DFT results

According to SCAN, Ti2NbMn3 (P4/mmm, no. 123) (ε_[001] = -2.25%, uniaxial) has an energy relative to the unstrained cell of 7.836 meV/atom and a uniaxial stress, positive in tension of -8.297 GPa.